{"compound": "a-InGaZnO (In:Ga:Zn = 2:1:1)", "system": "Ga atom (bonded to 4 O; 2.97 Å from the defect) at an O vacancy holding one H (charge +1; as H on metal; the missing O was bonded to 1 In, 1 Ga and 1 Zn; nearest metals Zn at 1.7 Å, In at 2.1 Å, Ga at 2.5 Å, Ga at 3.0 Å and Zn at 3.6 Å)", "method": "r²SCAN", "remark": "not checked against measurements; a learned potential made the glass; includes a lasting rearrangement of the glass; without the cell's charged background, about 0.2 eV higher per unit of positive charge; with the core hole its sign may differ", "initial-state Ga 1s binding-energy shift (relative to its element's mean in the defect-free film) [eV]": 0.51, "initial-state Ga 1s binding-energy shift (relative to the same atom without the defect) [eV]": 0.09}
{"compound": "the gas-phase dissociation SnHCl2⁺ → SnCl2 + H⁺", "method": "ωB97M-V//ωB97X-D3(BJ)", "remark": "not checked against measurements", "dissociation energy at 0 K [eV]": 6.29}
{"compound": "Zn substituting for Ni at the Σ5 (310)[001] symmetric tilt grain boundary in CsCl-type NiAl", "system": "substituting on the most compressed Ni site, one solute atom per 0.78 nm²", "method": "r²SCAN", "remark": "not checked against measurements", "segregation energy from a substitutional site in bulk NiAl (negative if bound) [eV]": 0.01}
{"compound": "an adlayer of NO on Ni/Si-terminated NiSi(111)", "system": "1.16 nm² cell", "method": "r2SCAN+rVV10//rev-vdW-DF2", "remark": "not checked against measurements; the surface itself rearranges; may be too high, as it was run without spin", "mean adsorption energy per adsorbate (negative if bound) (3.5 per nm²) [eV]": -2.95, "mean adsorption energy per adsorbate (negative if bound) (4.3 per nm²) [eV]": -2.92, "mean adsorption energy per adsorbate (negative if bound) (5.2 per nm²) [eV]": -2.70, "mean adsorption energy per adsorbate (negative if bound) (6.9 per nm²) [eV]": -2.39, "mean adsorption energy per adsorbate (negative if bound) (8.6 per nm²) [eV]": -2.12}
{"compound": "hcp cobalt metal", "system": "vacancy (V_Co)", "method": "GGA-PBEsol", "remark": "the same calculation in RPBE missed its lab check", "lowest principal value of the elastic dipole (positive if it expands the crystal) [eV]": -5.1, "middle principal value of the elastic dipole (positive if it expands the crystal) [eV]": -5.1, "highest principal value of the elastic dipole (positive if it expands the crystal) [eV]": -4.3}
{"compound": "gas-phase reaction NbF5(NMe3) → NbF5 + NMe3", "method": "ωB97M-V//PBE0-D3(BJ)", "remark": "not checked against measurements", "bond dissociation enthalpy at 298 K [kJ/mol]": 127.3, "Gibbs energy of reaction at 298 K and 1 bar [kJ/mol]": 79, "Gibbs energy of reaction at 500 K and 1 bar [kJ/mol]": 47, "Gibbs energy of reaction at 700 K and 1 bar [kJ/mol]": 15}
{"compound": "amorphous gallium-zinc oxide (2:1 Ga:Zn)", "system": "O atom (bonded to 3 Ga; 3.86 Å from the defect) at interstitial H (charge -1; as a hydroxyl; nearest metals Ga at 2.5 Å, Ga at 2.5 Å, Zn at 2.6 Å, Zn at 2.7 Å and Ga at 3.1 Å)", "method": "LAK on r2SCAN geometries", "remark": "such values missed their lab check; a learned potential made the glass; metals trap two of the electrons, and in HSE06 such forms are almost never as stable as charge +1; includes a lasting rearrangement of the glass", "quadrupole coupling C_Q of ¹⁷O [MHz]": 4.97}
{"compound": "cubic copper (Cu)", "space_group": "Fm-3m, no. 225", "system": "Mo_Cu-B_i pair, 108-site supercell, pair separation 2.01 Å, 4 common host neighbors, B coordinated by 5 Cu", "method": "r²SCAN", "change in the relaxation volume on pairing [Å³]": 1.0, "largest displacement of a host atom [Å]": 0.24, "Bader charge of Mo [e]": 0.58, "shortest Mo-Cu distance [Å]": 2.54, "displacement of Mo off the lattice site [Å]": 0.12, "Bader charge of B [e]": -0.36}
{"compound": "the gas-phase dissociative ionization e⁻ + HfMeF2 → HfMeF + F⁺ + 2 e⁻", "method": "PBE0-D3(BJ)//ωB97X-D3(BJ)", "remark": "not checked against measurements; the spin-orbit correction may lower a closed shell slightly too much", "thermochemical threshold energy at 0 K [eV]": 24.29}
{"compound": "gas-phase dissociative ionization e⁻ + SiH(OMe)2 → Si(OMe)2⁺ + H + 2 e⁻", "method": "CCSD(T)//ωB97X-D3(BJ)", "remark": "not checked against measurements", "thermochemical threshold energy at 0 K [eV]": 10.28}
{"compound": "one Co atom on free-standing graphene with a single C vacancy under 4% biaxial tensile strain", "system": "at its adsorption site", "method": "r2SCAN+rVV10", "remark": "this method missed its lab check", "distance from the sheet's mid-plane [Å]": 0.79}
{"compound": "unsupported 8-cation-layer (101) slab cleaved from ferroelectric o-HfO2 (Pca21)", "system": "polarization axis c, -1.5% applied biaxial strain, adsorbate-free, faces identified by their as-cleaved polarity", "method": "r2SCAN+rVV10", "remark": "this method missed its lab check; the film left that phase as it relaxed, and what it became depends on the search", "change from the bulk in the spacing between cation layers 7 and 8 (counted from the polarization's positive face) [%]": -9.2}
{"compound": "splitting of the silicon model compound Si(SiH3)2(OH)-SiH3 at the Si-Si bond by HF in water", "system": "plus 4 explicit H2O, etchant conc. 1 M, proceeding associatively", "method": "r2SCAN-D4/SMD//B3LYP-D4", "remark": "this method missed its lab check; the change with temperature is unreliable", "log10 of the Eyring rate per bond in s⁻¹ (80 °C, 1 mol/L of etchant)": -2.2}
{"compound": "transition state of the gas-phase reaction RuO4 + Si(OH)(CH3)(OSiH3)2 → RuO3(OSi(CH3)(OSiH3)2)(OH)", "system": "singlet path; second reactant: a molecular model of a silanol beside a methyl; surface modeled: a low-k organosilicate", "method": "ωB97X-D3(BJ)", "magnitude of the imaginary frequency [cm-1]": 968, "total Hirshfeld charge on the first reactant's atoms [e]": 0.16}
{"compound": "gaseous YEtCl2", "system": "name: dichloro(ethyl)yttrium", "method": "binary-encounter-Bethe (BEB) theory on Hartree-Fock orbitals with an ωB97M-V threshold", "remark": "not checked against measurements; Hartree-Fock's electronic state may differ from DFT's", "peak total electron-impact ionization cross section [Å²]": 15.9, "electron energy at the peak of the ionization cross section [eV]": 70}
{"compound": "amorphous In-Ga oxide (In:Ga = 3:1)", "system": "In atom (bonded to 6 O at 2.04 to 2.30 Å), defect-free, quenched sample 3", "method": "LAK on r2SCAN geometries", "remark": "such values missed their lab check, which had only other elements; a learned potential made the glass", "quadrupole coupling C_Q of ¹¹⁵In [MHz]": 201}
{"compound": "the aqueous cleavage of the Si-N bond of Si(NH2)3-NHBH2 (a cluster model of SiBN) by HF", "system": "3 further explicit waters, etchant at 1 mol/L, associative path", "method": "ωB97M-V/C-PCM//B3LYP-D4", "remark": "this method missed its lab check; the change with temperature is unreliable; probably overstates the barrier, as another protonated group would leave first; ωB97M-V's Si-N barriers are far below those from measured etch rates", "log10 of the Eyring rate per bond in s⁻¹ (80 °C, 1 mol/L of etchant)": -1.2}
{"compound": "cubic CaAl2", "space_group": "Fd-3m, no. 227", "system": "stoichiometric compound", "method": "RPBE + transition-state theory with r2SCAN vibrations", "remark": "the same calculation in r2SCAN missed its lab check on diffusion in compounds; a lower path may exist", "Arrhenius activation energy at 300 °C of the net-transport (not tracer) diffusivity of Al [eV]": 1.93, "log10 of the net-transport (not tracer) diffusivity of Al in cm²/s at 100 °C": -26.7, "log10 of the net-transport (not tracer) diffusivity of Al in cm²/s at 300 °C": -17.6, "log10 of the net-transport (not tracer) diffusivity of Al in cm²/s at 400 °C": -15.1}
{"compound": "gas-phase reaction V(iBu)Cl3 → VCl3 + iBu", "method": "CCSD(T)//PBE0-D3(BJ)", "remark": "the program warned about an electronic state", "bond dissociation enthalpy at 298 K [kJ/mol]": 208.5}
{"compound": "bare Ir(111)", "system": "C atom (bonded to 3 H and Pt; C-Pt 2.05 Å) of intact adsorbed Pt(MeCp)Me3, coverage 0.98 per nm²", "method": "r2SCAN ΔSCF on r2SCAN+rVV10 geometries", "remark": "not checked against measurements; a charge-transfer final state, so the main line may lie higher", "core-level C 1s binding-energy shift (relative to C bonded to 3 H and Pt in gaseous Pt(MeCp)Me3, after adding the adsorbate-free surface's work function) [eV]": 0.34, "final-state (screening) part of the C 1s shift (relative to C bonded to 3 H and Pt in gaseous Pt(MeCp)Me3, after adding the adsorbate-free surface's work function) [eV]": -1.87}
{"compound": "gaseous IrO2Cl2", "system": "name: dichlorodioxoiridium", "method": "PBE0-D3(BJ)//ωB97X-D3(BJ)", "remark": "not checked against measurements", "adiabatic ionization energy [eV]": 9.94, "vertical electron affinity [eV]": 2.95, "adiabatic electron affinity [eV]": 4.08}
{"compound": "amorphous HfO2 on an amorphous InGaZnO4 substrate", "system": "Hf atom (bonded to 7 O at 2.08 to 2.30 Å; 0.1 Å into the amorphous HfO2 from the interface) in a stack", "method": "HSE06 ΔSCF", "remark": "atoms' shifts narrowly missed their lab check; one small model of the interface; the frozen core made Hf's shifts 21% too large in test molecules", "core-level Hf 4f binding-energy shift (relative to the mean line inside the amorphous HfO2) [eV]": 0.03}
{"compound": "gas-phase dissociation SiH3(iPr) → SiH2(iPr) + H", "method": "CCSD(T)//ωB97X-D3(BJ)", "remark": "not checked against measurements", "bond dissociation energy at 0 K [eV]": 3.93}
{"compound": "diamond cubic elemental silicon", "space_group": "Fd-3m, no. 227", "system": "tantalum in an interstitial position (Ta_i), most favourable atomic arrangement for each defect charge", "method": "HSE", "remark": "the spin is unsure", "transition level above valence band (+2/+1) [eV]": 0.27, "pressure coefficient of the transition level's height above the valence band (+2/+1) [meV/GPa]": -16, "pressure coefficient of the transition level's depth below the conduction band (+2/+1) [meV/GPa]": -2, "experiment": "Si (Fd-3m): defect level above the valence band = 0.19 eV (for Ta, double donor, probably interstitial)"}
{"compound": "bare anatase TiO2(101)", "system": "surface Ti atom (bonded to 4 O, and to 2 F of the adsorbate; 0.6 Å below the adsorbate-free surface's top heavy atom) beside reacted F2 (split into 2 × F (on Ti)), coverage 0.86 per nm²", "method": "PBEsol ΔSCF on r2SCAN+rVV10 geometries", "remark": "its lab check passed, but had no case like this; other products may be lower; less sure, as electrons probably drifted into a level that the hole pulls down; less sure for a transition metal in a compound", "core-level Ti 2p3/2 binding-energy shift (relative to the substrate's own line) [eV]": 0.57}
{"compound": "isolated Al atom on unsupported graphene with a carbon divacancy", "method": "r2SCAN+rVV10", "remark": "not checked against measurements; a trap on the path costs more to leave; leaving the opening costs more", "barrier to pass through the sheet from where it lands [eV]": 0.27}
{"compound": "bare a-InGaZnO4 surface", "system": "F atom (in ClF2; bonded to Cl, and to In of the surface) of reacted ClF3 (split into ClF2 (on In and O) and F (on Zn)), surface concentration Γ = 0.86 nm⁻²", "method": "r2SCAN ΔSCF on r2SCAN+rVV10 geometries", "remark": "not checked against measurements; one small patch, and a learned potential made the glass; other products may be lower; less sure, as electrons probably drifted into a level that the hole pulls down", "core-level F 1s binding-energy shift (relative to F bonded to Cl in gaseous ClF3, the mean over its unlike such atoms) [eV]": -2.24, "final-state (screening) part of the F 1s shift (relative to F bonded to Cl in gaseous ClF3, the mean over its unlike such atoms) [eV]": -1.84}
{"compound": "TiO2 in the rutile structure with Sc on 2 of the Ti sites and F on 2 of the O sites in 8 formula units", "system": "most stable configuration found, fully relaxed cell, P1 symmetry", "method": "DD-PBE0 on r2SCAN+rVV10 geometries", "remark": "not checked against measurements", "computed band gap [eV]": 3.84}
{"compound": "isolated neutral Cr–Hg atom pair", "system": "pair energy minus the sum of the isolated-atom energies, lowest state found", "method": "scalar-relativistic LDA", "remark": "not checked against measurements", "interaction energy (2.2 Å apart) [eV]": 0.342, "interaction energy (2.4 Å apart) [eV]": -0.344, "interaction energy (2.6 Å apart) [eV]": -0.557}
{"compound": "isolated neutral B–In atom pair", "system": "pair energy minus the sum of the isolated-atom energies, lowest state found", "method": "scalar-relativistic PBE0", "remark": "not checked against measurements", "interaction energy (0.125 Å apart) [eV]": 11136.6, "interaction energy (0.15 Å apart) [eV]": 8112.0, "interaction energy (0.2 Å apart) [eV]": 4793.9, "interaction energy (0.25 Å apart) [eV]": 3024.5, "interaction energy (0.3 Å apart) [eV]": 1987.3, "interaction energy (0.35 Å apart) [eV]": 1361.0}
{"compound": "gaseous La(SiH3)3", "system": "name: tris(silyl)lanthanum", "method": "B2GP-PLYP-D3(BJ)//ωB97X-D3(BJ)", "remark": "not checked against measurements", "vertical ionization energy [eV]": 7.98, "adiabatic ionization energy (the cation is rearranged) [eV]": 5.76, "vertical electron affinity [eV]": 1.44, "adiabatic electron affinity [eV]": 1.64, "anion vertical detachment energy [eV]": 1.71}
{"compound": "Ru(0001) whose terrace holds 8.9 F atoms per nm²", "system": "etch step *RuF3 + *F → RuF4(g) (the Ru is an adatom, and takes F from the terrace), 1.01 nm^2 surface supercell", "method": "RPBE//r2SCAN+rVV10", "remark": "not checked against measurements; the open-shell product is less sure; the path was followed in a higher electronic state", "desorption energy of the gaseous product [eV]": 1.25}